DFT results

Crystal & System & Theory & Remark & Vacuum-referenced VBM of the slab's upper half [eV] & LUMO level of the upper half of the slab relative to vacuum [eV] \\
\hline
HBr-covered GaAs(110) (2.2 HBr/nm², initially bare) & 1.35 nm² cell & HSE06//r²SCAN+rVV10 & r2SCAN+rVV10 missed its lab check on level shifts & -6.00 & -4.18 \\
hydroxylated (111) surface of MgO bearing 13.1 bridging OH groups per nm², following uptake of 2.2 HCl molecules per nm² & 0.92 nm² cell & r²SCAN+rVV10 & - & -6.45 & -1.74 \\
GaN(10-10), with one NH2 on each top Ga and one H on each top N, after adsorbing 4.1 HCl per nm² & 0.99 nm² cell & HSE06//r²SCAN+rVV10 & - & -8.05 & -4.59 \\
initially bare diamond(100), with symmetric dimers (2×1), after adsorbing 1.0 HF per nm² & 1.01 nm² cell & HSE06//r²SCAN+rVV10 & r2SCAN+rVV10 missed its lab check on level shifts; r2SCAN+rVV10's magnetism here may be an artefact & -6.35 & -3.75 \\
4H-SiC(000-1) with one H on each top C atom, after adsorbing 3.1 HF per nm² & 0.98 nm² cell & r²SCAN+rVV10 & a rebuilt layer, which a real surface needn't reach; on the hexagonally stacked one of this polytype's two terraces; this method missed its lab check on level shifts & -4.95 & -2.02 \\
F-covered Si(111) at 10.4 F atoms/nm², starting from the clean (2×2) reconstruction with adatoms and rest atoms & 1.53 nm² cell & HSE06//r²SCAN+rVV10 & a rebuilt layer, which a real surface needn't reach; r2SCAN+rVV10 missed its lab check on level shifts & -6.99 & -5.38 \\
(0001) face of α-quartz SiO2 with 9.7 geminal silanols per nm², after 9.7 OH per nm² were substituted by Cl & 1.44 nm² cell & HSE06//r²SCAN+rVV10 & a rebuilt layer, which a real surface needn't reach & -9.02 & -1.43 \\
hydroxylated α-Al2O3(1-102), with 4.1 terminal OH and 4.1 bridging OH per nm², after adsorbing 3.3 HF per nm² & 1.22 nm² cell & r²SCAN+rVV10 & the starting surface has a lower form & -6.65 & -1.10 \\